First-principles data

HSE06 ΔSCF on r2SCAN+rVV10 geometries gives a C atom (in C8H25HfN4; bonded to 3 H and N; C-N 1.44 Å; one of 6 alike) of reacted Hf(NMe2)4 (turned into C8H25HfN4 (with H from the slab, on O)) on (0001) surface of β-Si3N4 with OH and NH coverages of 6.0 and 6.0 nm⁻² (adsorbate coverage of 0.67 per nm²) (remark: its lab check passed, but had no case like this; the surface is metastable, as it has a lower form; other products may be lower) a core-level C 1s binding energy (from the vacuum level of the adsorbate-free surface, calibrated to one measured line) of 290.72 eV.
HSE06+D3(BJ)//r2SCAN+rVV10 predicts that a 2-atom Sb cluster on bare monoclinic HfO2(-111) (unreacted with the surface) (remark: the same calculation in r2SCAN+rVV10 missed its lab check; the heaped form may be barely stable, or a saddle) has an energy of the heaped or upright form less the flat-lying form of 0.99 eV.
PBE0-D3(BJ)/SMD//B3LYP-D4 predicts that Ge–O bond cleavage in Ge(OH)3-OSi(OH)3 (a cluster model of SiGe oxide) by H3PO4 in aqueous solution (1 M etchant, 3 more waters treated explicitly, associative channel) (remark: this method missed its lab check; the change with temperature is unreliable) has a log10 of the Eyring rate per bond in s⁻¹ (80 °C, 1 mol/L of etchant) of 5.4 and a log10 of the Eyring rate per bond in s⁻¹ (160 °C, 1 mol/L of etchant) of 4.5.
r2SCAN+rVV10 gives the reaction O-H* + PH3 → O-PH2* + H2 on amorphous Al2O3 with 7.2×10¹⁴ OH/cm² (supercell area of 1.11 nm²) (remark: one patch of a glass that a learned potential made; other bonds change too; the slab has a lower form) a H-H distance at the transition state (a bond that the reaction forms) of 1.23 Å, a P-O distance at the transition state (a bond that the reaction forms) of 1.78 Å, a O-H distance at the transition state (a bond that the reaction breaks) of 1.09 Å, a P-H distance at the transition state (a bond that the reaction breaks) of 1.83 Å and a lower bound on the transition state's imaginary frequency of 1037 cm-1.